Computed values

Q: What does PBEsol give for SnZrSrPbO₆ (P4/mmm, #123) (at 5 GPa)?
A: The V/N is 13.4 Å3/atom.

Task: estimate the PBEsol result for PbSi₅Ge₄C₂ (Cm, #8).
Answer: V/N 18.5 Å3/atom

Q: What does PET-OMat-S (machine-learned potential) give for Zn₂MgO₃ (Cm, #8) (-2% (001) biaxial strain)?
A: The V/N is 12.1 Å3/atom.

Task: estimate the r2SCAN result for defect chalcopyrite HgGa2Se4 (I-4) (+2% biaxial strain in the (001) plane).
Answer: V/N 26.6 Å3/atom